r²SCAN+rVV10 run on Si(110) with each topmost Si atom capped by a single H, gain peak (mostly the antisymmetric deformation of CH3 bonded to Si) in the infrared difference spectrum (after less before, reacting groups only, field normal to the surface, 20 cm-1 line width) of the step Si-H* + SiMe3(NMe2) → Si-SiMe3* + HNMe2, 1.3 nm² cell (remark: not checked against measurements; the product may have lower forms) finished: IR intensity gain per cell, expressed as a single line of equal peak height = 3.7 km/mol
r²SCAN+rVV10 run on hydroxylated alpha-Al2O3 (0001) carrying 15.3 × 10¹⁴ bridging OH/cm², gain peak (mostly the O-H stretch of hydrogen-bonded OH bonded to two Al; the lower in wavenumber of 2 such) in the infrared difference spectrum (after less before, reacting groups only, field normal to the surface, 20 cm-1 line width) of the step O-H* + SiCl4 → O-SiCl3* + HCl, 1.4 nm² cell (remark: not checked against measurements; the product may have lower forms) finished: IR intensity gain per cell, expressed as a single line of equal peak height = 130 km/mol